{"compound": "bilayer of H-WSTe (Te-W-S from the bottom) on WSe2 midway between AbA BcB and AbA CaC stacking", "system": "stacking written from the bottom layer up, anion sites capitalized, lattice mismatch fully accommodated by strain", "method": "optB86b-vdW", "remark": "not checked against measurements; sensitive to the choice of valence shells", "energy relative to AbA BcB stacking [meV per unit cell]": 11.32, "interlayer spacing between the facing atomic planes [Å]": 3.511}
{"compound": "bilayer of WSSe (S-W-Se from the bottom) on WSSe (Se-W-S from the bottom) midway between AbA BcB and AbA CaC stacking", "system": "stacking order: bottom → top, anions: uppercase", "method": "optB86b-vdW", "remark": "not checked against measurements; sensitive to the choice of valence shells", "energy relative to AbA BcB stacking [meV per unit cell]": 15.98, "interlayer spacing between the facing atomic planes [Å]": 3.141}
{"compound": "bilayer of H-WSTe (S-W-Te from the bottom) on MoSe2 midway between AbA BcB and AbA CaC stacking", "system": "stacking written from the bottom layer up, anion sites capitalized, lattice mismatch fully accommodated by strain", "method": "r2SCAN+rVV10", "remark": "not checked against measurements", "energy relative to AbA BcB stacking [meV per unit cell]": 18.71, "interlayer spacing between the facing atomic planes [Å]": 3.249, "electrostatic potential step (vacuum above minus below) [mV]": 1432.6}
{"compound": "a bilayer of MoSSe (Se-Mo-S from the bottom) on MoSSe (S-Mo-Se from the bottom) with its upper layer shifted 5/12 of the cell's long diagonal from AbA AbA stacking", "system": "sites lettered from the bottom, anions in capitals, AbA BcB is at 1/3", "method": "r2SCAN+rVV10", "remark": "not checked against measurements", "energy relative to AbA BcB stacking [meV per unit cell]": 7.47, "interlayer spacing between the facing atomic planes [Å]": 3.367, "electrostatic potential step (vacuum above minus below) [mV]": -23.1}
{"compound": "parallel bilayer of WS2 on MoS2 in AbA AbA stacking", "system": "stacking written from the bottom layer up, anion sites capitalized, lattice mismatch fully accommodated by strain", "method": "DFT-LDA", "remark": "not checked against measurements", "energy relative to AbA BcB stacking [meV per unit cell]": 65.78, "interlayer spacing between the facing atomic planes [Å]": 3.667, "electrostatic potential step (vacuum above minus below) [mV]": 14.5}
{"compound": "a parallel bilayer of WSe2 midway between AbA BcB and AbA CaC stacking", "system": "at +1% biaxial strain, sites lettered from the bottom, anions in capitals", "method": "DFT-LDA", "remark": "not checked against measurements", "energy relative to AbA BcB stacking [meV per unit cell]": 19.53, "interlayer spacing between the facing atomic planes [Å]": 3.200}
{"compound": "R-stacked 2L-MoS2 halfway along the sliding coordinate connecting the AbA BcB and AbA CaC states", "system": "stacking order: bottom → top, anions: uppercase", "method": "r2SCAN+rVV10", "remark": "not checked against measurements", "energy relative to AbA BcB stacking [meV per unit cell]": 14.51, "interlayer spacing between the facing atomic planes [Å]": 3.219}
{"compound": "bilayer of WSSe (S-W-Se from the bottom) on MoSe2 midway between AbA BcB and AbA CaC stacking", "system": "stacking written from the bottom layer up, anion sites capitalized, lattice mismatch fully accommodated by strain", "method": "r2SCAN+rVV10", "remark": "not checked against measurements", "energy relative to AbA BcB stacking [meV per unit cell]": 17.24, "interlayer spacing between the facing atomic planes [Å]": 3.293, "electrostatic potential step (vacuum above minus below) [mV]": 668.8}
{"compound": "bilayer of WSSe (S-W-Se from the bottom) on MoSSe (S-Mo-Se from the bottom) in AbA AbA stacking", "system": "stacking written from the bottom layer up, anion sites capitalized, lattice mismatch fully accommodated by strain", "method": "rev-vdW-DF2", "remark": "not checked against measurements; sensitive to the choice of valence shells", "energy relative to AbA BcB stacking [meV per unit cell]": 74.54, "interlayer spacing between the facing atomic planes [Å]": 3.713}
{"compound": "parallel bilayer of MoSe2 with its upper layer shifted 1/6 of the cell's long diagonal from AbA AbA stacking", "system": "at +1% biaxial strain, sites lettered from the bottom, anions in capitals, AbA BcB is at 1/3", "method": "r2SCAN+rVV10", "remark": "not checked against measurements", "energy relative to AbA BcB stacking [meV per unit cell]": 47.22, "interlayer spacing between the facing atomic planes [Å]": 3.608, "electrostatic potential step (vacuum above minus below) [mV]": -8.5}